Simulation summary

We ran r2SCAN on Ga diffusing by the vacancy mechanism in RuTi in Pm-3m (on Ti's site, paired with a vacancy of Ti) (remark: not checked against measurements; an upper bound; activation energies built on it missed their lab check) and found that its migration barrier (in all three dimensions) is 2.68 eV and its top of the highest hop in which the guest moves (above the lowest guest-vacancy pair) is 1.97 eV. When diffusion of the interstitial N along the coincidence interface of C54 TiSi2(001) with Si-terminated 3C-SiC(111) (matched at 3:7 surface cells, rotated by 10.7°, SiC strained by 1.6% and 1%, with a the shortest axis and c the longest) is calculated with RPBE (remark: the same calculation in r2SCAN missed its lab check; an idealized interface), the migration barrier (along [110]) is 2.35 eV, the migration barrier (in the plane, perpendicular to [110]) is 2.35 eV, the migration barrier in the easiest direction minus the bulk's is 1.53 eV and the migration barrier in the easiest direction minus the bulk's, plus the segregation energy is -0.85 eV. We ran r²SCAN+rVV10 on diffusion of the interstitial O in bulk NiAl (remark: the same calculation in r2SCAN missed its lab check) and found that its migration barrier is 0.06 eV. We ran r2SCAN on diffusion of the F interstitial or interstitialcy in bulk WC-type TaN (remark: not checked against measurements) and found that its migration barrier is 3.85 eV. When diffusion of the pair of substitutional Ti and a vacancy on Si sites along the (112)[1-10] symmetric tilt grain boundary in C11b MoSi2 is calculated with r2SCAN (remark: not checked against measurements), the migration barrier (along [1-10]) is 2.62 eV, the migration barrier (along [11-1]) is 4.18 eV, the migration barrier in the easiest direction minus the bulk's is 1.51 eV and the migration barrier in the easiest direction minus the bulk's, plus the segregation energy is -0.67 eV. When Y diffusing by the vacancy mechanism in AlOs in Pm-3m (on Al's site, paired with a vacancy of Al) is calculated with optB86b-vdW on r²SCAN geometries (remark: not checked against measurements; an upper bound; activation energies built on it missed their lab check), the migration barrier (in all three dimensions) is 4.01 eV and the top of the highest hop in which the guest moves (above the lowest guest-vacancy pair) is 3.10 eV. We ran HSE06 on diffusion of the Te_As-V_As complex in AsGa (path: the lowest for long-range travel, charge -2) and found that its migration barrier is 3.18 eV. We ran PBEsol on r²SCAN geometries on Zn hopping between interstitial positions in AlNTi₂ in P6₃/mmc (remark: not checked against measurements) and found that its migration barrier (within the (001) plane) is 0.37 eV, its upper bound on the migration barrier (in all three dimensions) is 6.79 eV and its solution energy at the highest saddle (against bulk Zn) is 2.01 eV.